{"compound": "monoclinic HfO2", "space_group": "P21/c", "system": "Ba on Hf's site next to Sr on Hf's site", "method": "PBE0", "remark": "the host may rearrange around Ba_Hf(0)", "complex binding energy ((Ba_Hf-Sr_Hf)′′ formed from Ba_Hf× + Sr_Hf′′, isolated defects minus complex) [eV]": 0.85}